Q: What does r2SCAN give for Hf3Pt (space group Pm-3n)?
A: The bulk modulus is 156 GPa.

Task: estimate the r2SCAN+D3(BJ) result for C20H14F4O4 (space group #2) (at a pressure of 0.5 GPa) (remark: without LO-TO splitting).
Answer: top optical phonon 3252 cm⁻¹

Q: What does rVV10 give for CCl3F3Si (space group C2/m) (at 3 GPa)?
A: The hole mass (harmonic mean over directions) is 1.988 m_e.

Q: What does HISS give for PuMn2 (space group Fd-3m)?
A: The calculated band gap is 0.00 eV.

Q: What does LDA give for Ca2BiI (space group R-3m)?
A: The elastic Debye temperature is 189.9 K.

Q: What does optB88-vdW give for La3CP (space group #63)?
A: The calculated band gap is 0.00 eV.

Q: What does HSEsol give for FeSbTe (space group #14)?
A: The calculated smallest direct gap is 1.061 eV.

Q: What does r2SCAN give for BaMoSe3 (space group P63/mmc) (at 4 GPa)?
A: The lattice constant a is 6.906 Å, the lattice constant c is 5.919 Å, the density is 6.387 g/cm³, the mean distance to the nearest neighbour is 2.731 Å, the shortest distance from Se to its first shell of neighbours is 2.550 Å and the longest distance from Se to its first shell of neighbours is 2.550 Å.

Q: What does PBEsol+SOC give for Co3Zn4 (space group #166)?
A: The largest spin moment on one atom is 1.680 μB and the largest orbital moment on one atom, in size is 0.093 μB.

Q: What does HSE06 give for SrLa2Te2F4 (space group #139) (uniaxial strain ∥ [001]: +2%)?
A: The calculated smallest direct gap is 1.373 eV.

Task: estimate the ωB97X result for Au4CoSn2S7 (space group C2) (remark: not the ground state).
Answer: calculated band gap 6.86 eV

Task: estimate the r2SCAN result for La2BiAsO4Te2 (space group #38).
Answer: volume 20.4 Å³ per atom

Task: estimate the MACE-MPA-0 (machine-learned potential) result for ZnCu2O3 (space group #65) (remark: without LO-TO splitting).
Answer: top optical phonon 606 cm⁻¹

Q: What does PBEsol+D3(BJ) give for CuGaSiTe4 (space group #82)?
A: The volume is 27.6 Å³ per atom.

Task: estimate the WC result for Hf2O (space group #164).
Answer: energy of formation -1.79 eV per atom

Q: What does PBEsol give for VMo2S4 (space group #12)?
A: The density of states within about 0.2 eV of the Fermi level is 0.560 states/eV per atom, the spin polarisation near the Fermi level is -11.76 % and the largest spin moment on one atom is 1.254 μB.